Computed values

## rutile MgF2, oxygen interstitial
r²SCAN results
remark: the spin is unsure; a lower state may be missing
O site-projected magnetic moment inside the PAW augmentation sphere, defect charge -1: 0.67 μB